Calculated properties

Task: estimate the r2SCAN+rVV10 result for Te-doped monoclinic HfO2 (P21/c) with 12.5% of cation sites substituted (stress-free, one quasi-random Hf28Te4O64 cell).
Answer: mean Born effective charge of Te 5.53 e, mean Born effective charge of Hf 5.21 e and mean Born effective charge of O -2.62 e

Task: estimate the r2SCAN+rVV10 result for Te-doped monoclinic Hf0.5Zr0.5O2 (P21/c) with 3.12% of cation sites substituted (stress-free, one quasi-random Zr16Hf15TeO64 cell).
Answer: mean Born effective charge of Te 5.46 e, mean Born effective charge of Hf 5.19 e, mean Born effective charge of Zr 5.28 e and mean Born effective charge of O -2.62 e